First-principles data

optB88-vdW predicts that Y substituting for Bi (6-fold site) in pilsenite (Bi4Te3) [R-3m] (1 in 16) has a ΔE_sub of -3.1 eV.
LDA predicts that Se substituting for O in rhombohedral KNbO3 [R3m] (1 in 21) (remark: doubtful: it includes the strain energy of another functional's geometry) has a ΔE_sub of 6.0 eV.
r²SCAN predicts that Cs2K3NaI6 [No. 8] has a CBM effective mass of 0.35 m_0.
r²SCAN gives a CaMgCu(110) slab [No. 14] (t_film = 8.3 Å) a calculated electronic band gap of 0.0 eV.
HISS+SOC predicts that PtPb2 [No. 140] has a density of states within about 0.2 eV of the Fermi energy of 0.434 states/eV per atom.
PBEsol+DMFT gives neutral Sn on the Ti site (SnTi) in TiMn4Sn [No. 216] (24-atom supercell) a largest long-lived d-shell local moment in the paramagnetic state of 1.044 μ_B and a largest equal-time local magnetic moment of any d shell of 2.221 μ_B.
r²SCAN gives CdPbS2 [No. 12] a bulk elastic modulus of 65 GPa.
HSEsol gives the (010) surface of Nb8Ir [Fmmm] (9.7 Å film) (remark: doubtful: it includes the strain energy of another functional's geometry) a surface energy of 3.1 J/m^2.
PBEsol gives an Al substitutional on Ga (AlGa) in Hf5GaSb3 [No. 193] (1 in every 4 substituted) a ΔE_sub of 0.7 eV.
r²SCAN+D3(BJ) predicts that the (11-20) surface of BaSrTe2 [R-3m] (9.6 Å film) has a valence band maximum below the vacuum level of 4.3 eV.
HSE06 gives a Hf2NbMoC4(11-20) slab [No. 160] (t_film = 4.8 Å) a calculated electronic band gap of 0.0 eV.
HSE06 gives LaIrGe2 [No. 63] a density of states within about 0.2 eV of the Fermi energy of 0.410 states/eV per atom.